Computed values

At the r²SCAN+SOC level, the orthorhombic In4AuIrSr2(010) surface [Amm2] (11.2 Å film) shows a N(E) within ~0.2 eV of E_F of 0.602 states/eV per atom.
According to HSE06+D3(BJ), a nanosheet of monoclinic VTi2Se6 [C2/m] (1 layer) has a calculated E_g of 0.00 eV.
At the LDA level, monoclinic NbRhO4 [P2/c] (remark: doubtful: the gap is so narrow that the bands may be inverted) shows an effective mass of electrons of 0.68 m_e.
At the PBEsol level, the neutral titanium self-interstitial in trigonal TiNaKF6 [P312] (27-atom cell) shows a net spin magnetisation per cell of 4 Bohr magnetons and a maximum site-projected spin moment of 1.056 Bohr magnetons.
At the HSE06 level, the trigonal AlZnNi4Hf2(10-10) surface [P-3m1] (7.0 Å film) shows a N(E) within ~0.2 eV of E_F of 0.334 states/eV per atom.
According to HSE06, tin incorporated on the iron sublattice in monoclinic FeRb3O3 [C2/m] (1 in 6) has a calculated width of the largest electronic gap close to E_F of 1.362 eV, a calculated HOMO-LUMO gap of 1.319 eV, a net spin magnetisation per cell of 4 Bohr magnetons and a maximum site-projected spin moment of 3.855 Bohr magnetons.
At the PBEsol level, a neutral Ir interstitial in Y8IrZn2 [P-1] (33-atom cell, from the pure elements) shows an E_f of -1.13 eV.
At the HSEsol+SOC level, the tetragonal AgAuZr2(110) surface [P4/mmm] (4.3 Å film) shows a N(E) within ~0.2 eV of E_F of 0.806 states/eV per atom.
At the MS-B86bl level, a nanosheet of PtHf2Se4Te2 (remark: doubtful) shows an E_vac − E_CBM of 4.43 eV.
At the HISS level, the (11-20) surface of V3Ru4Zn [R-3m] (6.3 Å film) shows a work function Φ of 4.78 eV.
At the r2SCAN level, a neutral O vacancy in SrW4O12 [Im-3m] (34-atom cell, from the pure elements) shows an E_f of 5.87 eV.
At the PBEsol level, a neutral titanium-site vacancy (next to 2 Al and 10 Ti) in cubic AlTi7 [Fm-3m] (32-atom cell) shows a N(E) within ~0.4 eV of E_F of 1.463 states/eV per atom.